Simulation summary

r2SCAN molecular dynamics predicts that the recoil ejection of Hf from the surface of clean amorphous HfO2 after replacing O with 2 Br at 0.8 nm⁻² (kick along the outward normal to the Hf atom, which has 5 Hf-O and 1 Hf-Br bonds to the surface and lies 1.65 Å below the highest atom, 1.19 nm² cell at 0 K, one trajectory after a recoil of 19.2 eV, the departing fragment being the kicked atoms with any ligands that hung on them, less any that have broken away) (remark: a learned potential made the glass) has a kinetic energy of the departing fragment along the normal (at 13.1 fs) of 16.98 eV, a kinetic energy of the departing fragment along the normal (at 23.93 fs) of 14.51 eV, a kinetic energy of the departing fragment along the normal (at 38.11 fs) of 11.89 eV, a kinetic energy of the departing fragment along the normal (at 50.96 fs) of 10.32 eV, a kinetic energy of the departing fragment along the normal (at 67.31 fs) of 8.98 eV and a kinetic energy of the departing fragment along the normal (at 85.09 fs) of 5.24 eV.
r2SCAN molecular dynamics gives the recoil ejection of Si from the surface of rearranged form of bare β-Si3N4(0001) (kick along the outward normal to the Si atom, which has 3 Si-N bonds to the surface and lies 0.66 Å below the highest atom, 1.50 nm² cell at 0 K, one trajectory after a recoil of 17.81 eV, the departing fragment being the kicked atoms with any ligands that hung on them, less any that have broken away) a kinetic energy of the departing fragment along the normal (at 44.06 fs) of 3.09 eV, a kinetic energy of the departing fragment along the normal (at 58.09 fs) of 0.87 eV, a kinetic energy of the departing fragment along the normal (at 76.22 fs) of 3.44 eV and a kinetic energy of the departing fragment along the normal (at 87.84 fs) of 1.34 eV.